{"formula": "ordered CuIn0.25Ga0.25Al0.5S2", "sg": "Amm2", "case": "uniaxially strained by -1% along [100]", "xc": "PBEsol", "me* [m_0]": 0.16}
{"formula": "MgAg2SiSSe3", "sg": "Cm", "xc": "r²SCAN", "me* [m_0]": 0.19}
{"formula": "C18H4F4N4Te4", "sg": "P-1", "xc": "rVV10", "remark": "doubtful", "me* [m_0]": 1.72}
{"formula": "ordered RbCuS0.5Te0.5", "sg": "Amm2", "xc": "r²SCAN", "me* [m_0]": 0.37}
{"formula": "In2S3", "sg": "Cc", "xc": "HSE06", "me* [m_0]": 0.24}
{"formula": "Cd5ZnS2Te4", "sg": "Cm", "case": "-1.5% biaxial strain in the (001) plane", "xc": "PBEsol", "me* [m_0]": 0.07}
{"formula": "ordered BAl1.5In0.5N3", "sg": "P1", "xc": "PBEsol", "me* [m_0]": 0.49}
{"formula": "ordered Sn2HgS1.5Te1.5", "sg": "Pm", "xc": "PBEsol", "me* [m_0]": 0.15}
{"formula": "ordered Ga0.875Al0.125S", "sg": "P3m1", "xc": "r2SCAN+D3(BJ)", "me* [m_0]": 0.67}
{"formula": "C11H15CuCl2N2O2", "sg": "P1", "case": "at 1 GPa", "xc": "LDA", "remark": "doubtful", "me* [m_0]": 5.24}
{"formula": "ordered GaSe0.75S0.25", "sg": "Cm", "xc": "rev-vdW-DF2", "me* [m_0]": 0.12}
{"formula": "ordered Cu2Si0.25Ge0.75S3", "sg": "P1", "xc": "PBEsol", "me* [m_0]": 0.20}
{"formula": "Sr2LaTaO6", "sg": "C2/m", "xc": "r²SCAN", "me* [m_0]": 0.80}
{"formula": "CsLaSn2O6", "sg": "P4/mmm", "case": "uniaxially strained by -1% along [001]", "xc": "PBEsol", "me* [m_0]": 0.18}
{"formula": "CoCr2SnO6", "sg": "R3", "xc": "r²SCAN", "remark": "doubtful", "me* [m_0]": 1.93}
{"formula": "C26H8I2F14N2O4", "sg": "P-1", "xc": "rVV10", "remark": "doubtful: two programs disagree under rVV10", "me* [m_0]": 3.07}
{"formula": "AgTaO3", "sg": "C2/m", "case": "P = 6 GPa", "xc": "SCAN", "me* [m_0]": 0.51}
{"formula": "ordered Sc0.5In0.25Al0.25N", "sg": "P4mm", "xc": "HLE17", "me* [m_0]": 0.37}
{"formula": "Mg3Y2O6", "sg": "R3m", "xc": "PBEsol", "me* [m_0]": 0.47}
{"formula": "ordered TlCuS0.5Te0.5", "sg": "Amm2", "xc": "r²SCAN", "me* [m_0]": 0.16}
{"formula": "ordered Ba0.5Sr0.5Se0.75Te0.25", "sg": "I4/mmm", "case": "P = 4 GPa", "xc": "TM", "me* [m_0]": 0.36}
{"formula": "MnSe", "sg": "P63mc", "xc": "r²SCAN", "remark": "not the ground state; doubtful", "me* [m_0]": 0.11}
{"formula": "Mg2NiO4", "sg": "Cmmm", "xc": "HSE06", "me* [m_0]": 0.77}
{"formula": "ordered KSbS0.5Se1.5", "sg": "P1", "case": "P = 4 GPa", "xc": "PBEsol", "me* [m_0]": 0.26}
{"formula": "Yb4P2O", "sg": "I4/mmm", "xc": "r2SCAN+D4", "me* [m_0]": 0.23}
{"formula": "chalcopyrite ZnSiAs2", "sg": "I-42d", "case": "uniaxially strained by +3.6% along [001]", "xc": "N12", "me* [m_0]": 0.07}
{"formula": "ScAgCr2O8", "sg": "I-4m2", "case": "P = 12 GPa", "xc": "HSE06", "me* [m_0]": 1.18}
{"formula": "LiAlO2", "sg": "P63/mmc", "xc": "GLLB-SC", "me* [m_0]": 0.56}
{"formula": "ordered Hg0.5Mg0.5S", "sg": "R3m", "xc": "r²SCAN", "me* [m_0]": 0.14}
{"formula": "SnH3Br", "sg": "Cmc21", "xc": "rVV10", "me* [m_0]": 0.39}
{"formula": "La2YBiO4Te2", "sg": "Amm2", "xc": "r²SCAN", "remark": "doubtful: the result may have an error that comes from the set-up or the analysis", "me* [m_0]": 1.20}
{"formula": "anticotunnite Li2O", "case": "uniaxially strained by -0.75% along [001]", "xc": "PBEsol", "remark": "doubtful: the differences between the cells may be largely numerical noise or rounding", "me* [m_0]": 0.80}